{"formula": "amorphous SiO2 after drying, with exposed, strained Si and a free OH coverage of 1.4 per nm²", "case": "reaction O-H* + Hf(MeCp)2Me(OMe) → O-Hf(MeCp)2Me* + MeOH (Hf(MeCp)2Me(OMe) = methoxo(methyl)bis(methylcyclopentadienyl)hafnium), in-plane cell area 1.45 nm², pressure of the gas 10 Pa", "xc": "transition-state theory on ωB97M-V//r2SCAN+rVV10", "remark": "r2SCAN+rVV10 missed its lab check on sticking probabilities; one patch of a glass that a learned potential made; the slab has a lower form; with estimated vibrations", "log10 of the net rate per site in s⁻¹, ignoring competing reactions (150 °C)": -6.4, "log10 of the net rate per site in s⁻¹, ignoring competing reactions (250 °C)": -2.7, "log10 of the net rate per site in s⁻¹, ignoring competing reactions (350 °C)": -0.4, "log10 of the net rate per site in s⁻¹, ignoring competing reactions (450 °C)": -0.7}
{"formula": "amorphous HfO2 with 6.7 OH per nm²", "case": "reaction O-H* + HfCl4 → O-HfCl3* + HCl at a full inhibitor layer of p-toluidine (bound by toluidine + OH* → C7H8N* + H2O; 4.2 per nm²), 1.19 nm² cell, gas at 10 Pa", "xc": "transition-state theory on ωB97M-V//r2SCAN+rVV10", "remark": "not checked against measurements; an unconfirmed saddle; one patch of a glass that a learned potential made; other bonds change too; with estimated vibrations", "log10 of the net rate per site in s⁻¹, ignoring competing reactions (150 °C)": -14.2, "log10 of the net rate per site in s⁻¹, ignoring competing reactions (250 °C)": -11.7, "log10 of the net rate per site in s⁻¹, ignoring competing reactions (350 °C)": -10.0}
{"formula": "clean Cu(111) surface", "case": "reaction [C8H17O3P]H* + Ru(EtCp)2 → [C8H17O3P]Ru(EtCp)* + EtCpH (Ru(EtCp)2 = bis(ethylcyclopentadienyl)ruthenium) at a full inhibitor layer of octylphosphonic acid (bound by OctPO3H2 → PC8H18O3* + ½ H2; 5.4 per nm²), in-plane cell area 1.48 nm², pressure of the gas 10 Pa", "xc": "transition-state theory on r2SCAN+rVV10", "remark": "not checked against measurements; from a constrained structure, not a true saddle; the final products' energy is unknown; with estimated vibrations", "log10 of the net rate per site in s⁻¹, ignoring competing reactions (150 °C)": -131.3, "log10 of the net rate per site in s⁻¹, ignoring competing reactions (250 °C)": -106.4, "log10 of the net rate per site in s⁻¹, ignoring competing reactions (350 °C)": -89.3}
{"formula": "bare Mo(110)", "case": "reaction C4H11OSi* → CH3* + C3H8OSi* at a full inhibitor layer of methoxytrimethylsilane (bound by SiMe3(OMe) → SiC4H11O* + ½ H2; 2.6 per nm²), 1.54 nm² cell", "xc": "transition-state theory on r2SCAN+rVV10", "remark": "this method missed its lab check on layers' densities and losses; a higher saddle may lie on the way; faster ways of decomposing weren't searched; other bonds change too; the product can fall back, so it assumes a further step that takes 1 s; the products may lie far above their lowest places; with estimated vibrations", "log10 of the net rate per site in s⁻¹, ignoring competing reactions (150 °C)": 0.0, "log10 of the net rate per site in s⁻¹, ignoring competing reactions (250 °C)": -0.1, "log10 of the net rate per site in s⁻¹, ignoring competing reactions (350 °C)": -0.2, "log10 of the net rate per site in s⁻¹, ignoring competing reactions (450 °C)": -0.2}
{"formula": "clean W(110) surface", "case": "reaction HfCpCl3 → Hf(C5H5)Cl2* + Cl* (HfCpCl3 = trichloro(cyclopentadienyl)hafnium) at a full inhibitor layer of butanethiol (bound by BuSH → C4H9S* + ½ H2; 6.1 per nm²), in-plane cell area 1.48 nm², pressure of the gas 10 Pa", "xc": "transition-state theory on rev-vdW-DF2//r2SCAN+rVV10", "remark": "not checked against measurements; from a constrained structure, not a true saddle; its electronic state is in doubt; the final products' energy is unknown; with estimated vibrations", "log10 of the net rate per site in s⁻¹, ignoring competing reactions (150 °C)": -66.5, "log10 of the net rate per site in s⁻¹, ignoring competing reactions (250 °C)": -54.2, "log10 of the net rate per site in s⁻¹, ignoring competing reactions (350 °C)": -45.7}
{"formula": "OH-terminated amorphous Al2O3 (7.2 OH nm⁻²)", "case": "reaction O-[C10H23Si]* + MoO2Cl2 → O-MoOCl2(O[C10H23Si])* at a full inhibitor layer of (dimethylamino)dimethyl(octyl)silane (bound by SiMe2(nOct)(NMe2) + H* → SiC10H23* + C2H7N; 2.7 per nm²), in-plane cell area 1.11 nm², pressure of the gas 10 Pa", "xc": "transition-state theory on r2SCAN+rVV10", "remark": "not checked against measurements; an unconfirmed saddle; one patch of a glass that a learned potential made; the product can fall back, so it assumes a further step that takes 1 s; the slab has a lower form; with estimated vibrations", "log10 of the net rate per site in s⁻¹, ignoring competing reactions (250 °C)": -9.1, "log10 of the net rate per site in s⁻¹, ignoring competing reactions (400 °C)": -8.4, "log10 of the net rate per site in s⁻¹, ignoring competing reactions (550 °C)": -9.5}
{"formula": "bare TiN(100)", "case": "reaction [C6H5N]H* + TiBr4 → [C6H5N]TiBr3* + HBr at a full inhibitor layer of aniline (bound by aniline → C6H6N* + ½ H2; 4.5 per nm²), less one molecule per cell,, 1.78 nm² cell, gas at 10 Pa", "xc": "transition-state theory on rev-vdW-DF2//r2SCAN+rVV10", "remark": "not checked against measurements; from a constrained structure, not a true saddle; the top may be a constrained point on the way into the layer; with estimated vibrations", "log10 of the net rate per site in s⁻¹, ignoring competing reactions (250 °C)": -3.6, "log10 of the net rate per site in s⁻¹, ignoring competing reactions (400 °C)": -3.0, "log10 of the net rate per site in s⁻¹, ignoring competing reactions (550 °C)": -2.6}
{"formula": "hydroxylated m-ZrO2(-111) with 4.5 bridging OH/nm²", "case": "reaction Ru(C6H6)(chd) → Ru(C6H6)* + chd (Ru(C6H6)(chd) = (benzene)(1,3-cyclohexadiene)ruthenium), in-plane cell area 1.33 nm², pressure of the gas 10 Pa", "xc": "transition-state theory on r2SCAN+rVV10", "remark": "this method missed its lab check on sticking probabilities; a lower path may exist", "log10 of the net rate per site in s⁻¹, ignoring competing reactions (150 °C)": -15.3, "log10 of the net rate per site in s⁻¹, ignoring competing reactions (250 °C)": -12.6, "log10 of the net rate per site in s⁻¹, ignoring competing reactions (350 °C)": -10.8, "log10 of the net rate per site in s⁻¹, ignoring competing reactions (450 °C)": -9.4}
{"formula": "NH2/NH-terminated amorphous Si3N4 (4.3 NH2/nm², 4.3 NH/nm²)", "case": "reaction [C6H5O]* + Hf(NMe2)4 → NMe2* + [C6H5O]Hf(NMe2)3 (Hf(NMe2)4 = tetrakis(dimethylamido)hafnium) at a full inhibitor layer of phenol (bound by phenol → C6H5O* + H*; 1.7 per nm²), in-plane cell area 1.16 nm², pressure of the gas 10 Pa", "xc": "transition-state theory on ωB97M-V//r2SCAN+rVV10", "remark": "not checked against measurements; from a constrained structure, not a true saddle; its edge-sharing tetrahedra may be unusually reactive; one patch of a glass that a learned potential made; the slab has a lower form; with estimated vibrations", "log10 of the net rate per site in s⁻¹, ignoring competing reactions (150 °C)": -12.0, "log10 of the net rate per site in s⁻¹, ignoring competing reactions (250 °C)": -10.6, "log10 of the net rate per site in s⁻¹, ignoring competing reactions (350 °C)": -9.7}
{"formula": "clean NiSi(010) facet (space group No. 62 in the Pnma setting, shortest lattice vector b)", "case": "reaction [C6H5N]H* + Hf(NMe2)4 → [C6H5N]Hf(NMe2)3* + HNMe2 (Hf(NMe2)4 = tetrakis(dimethylamido)hafnium) at a full inhibitor layer of aniline (bound by aniline → C6H6N* + H*; 2.7 per nm²), in-plane cell area 1.13 nm², pressure of the gas 10 Pa", "xc": "transition-state theory on optB88-vdW//r2SCAN+rVV10", "remark": "not checked against measurements; an unconfirmed saddle; other bonds change too; the slab has a lower form; with estimated vibrations", "log10 of the net rate per site in s⁻¹, ignoring competing reactions (150 °C)": -8.5, "log10 of the net rate per site in s⁻¹, ignoring competing reactions (250 °C)": -8.2, "log10 of the net rate per site in s⁻¹, ignoring competing reactions (350 °C)": -8.0}
{"formula": "clean distorted cubic-phase TaN(100)", "case": "reaction hexyne → C6H10* (in which its C bonds to the surface's N; hexyne = 3-hexyne), in-plane cell area 1.54 nm², pressure of the gas 10 Pa", "xc": "transition-state theory on rev-vdW-DF2//r2SCAN+rVV10", "remark": "this method missed its lab check on sticking probabilities; a structure isn't fully relaxed; its electronic state is in doubt; the ideal slab's distortion is peculiar to this cell; the product can fall back, so it assumes a further step that takes 1 s; with estimated vibrations", "log10 of the net rate per site in s⁻¹, ignoring competing reactions (150 °C)": -4.1, "log10 of the net rate per site in s⁻¹, ignoring competing reactions (250 °C)": -3.5, "log10 of the net rate per site in s⁻¹, ignoring competing reactions (350 °C)": -3.2, "log10 of the net rate per site in s⁻¹, ignoring competing reactions (450 °C)": -3.1}
{"formula": "OH-terminated hexagonal La2O3(0001) at a coverage of 10.0 OH nm⁻²", "case": "reaction MoO2Cl2 → MoO2Cl* + Cl* at a full inhibitor layer of butanethiol (bound by BuSH + OH* → C4H9S* + H2O; 5.8 per nm²), less one molecule per cell,, in-plane cell area 1.20 nm², pressure of the gas 10 Pa", "xc": "transition-state theory on rev-vdW-DF2//r2SCAN+rVV10", "remark": "not checked against measurements; from a constrained structure, not a true saddle; in the adsorbed product the ligand only bridges to the surface; the product can fall back, so it assumes a further step that takes 1 s; the slab has a lower form; the surface has many forms, and lower ones may exist; the top may be a constrained point on the way into the layer; the top of the way in, as none of the reaction's own was located; with estimated vibrations", "log10 of the net rate per site in s⁻¹, ignoring competing reactions (250 °C)": -10.1, "log10 of the net rate per site in s⁻¹, ignoring competing reactions (400 °C)": -11.1, "log10 of the net rate per site in s⁻¹, ignoring competing reactions (550 °C)": -11.7}